Within r²SCAN-L, ordered In₀.₅Al₀.₅N (space group Pmc2₁) ((010) in-plane biaxial strain of -2.4%, no out-of-plane cell relaxation) is found to have a calculated bandgap energy of 1.69 eV. In the lab, In0.5Al0.5N (alloy, wurtzite, P63mc) shows an optical gap of 2.56 eV (film, sputtered on sapphire, degenerate n-type 10^20-10^21 cm-3, Burstein-Moss shifted).

Ba₂OS (space group R3̄m) was studied in PBEsol+D3(BJ) (remark: doubtful: it includes the strain energy of another functional's geometry), where its heat of formation equals -2.39 eV per atom.

Within PET-MAD-S 1.6 (machine-learned potential), CdY3N (space group Pm-3m) is found to have a heat of formation of -1.03 eV per atom.

Within rMS-RPBEl, Ni₄Cu₃ (space group R3) (remark: doubtful: it includes the strain energy of another functional's geometry) is found to have a heat of formation of 0.04 eV per atom.